We ran r²SCAN on K₃Pa₄O₁₂ (potassium protactinium oxide) (Im3̄m, cubic) and found that its calculated band gap with SOC is 0.00 eV.
When Cs3In2I7 (I4/mmm) is calculated with HSE06, the calculated band gap with SOC is 0.00 eV.
We ran r²SCAN+rVV10 on TaSe₂S (Cmcm, orthorhombic) and found that its calculated band gap with SOC is 0.00 eV.
When the Hf-Zr-Ni-In compound HfZrNi₄In₂ (P6̄m2, hexagonal) is calculated with r²SCAN, the calculated band gap with SOC is 0.00 eV.